Computed values

We ran r²SCAN+rVV10 on CsAgCuVTe<sub>4</sub> (#40) and found that its net magnetization is 0.00 μB per atom.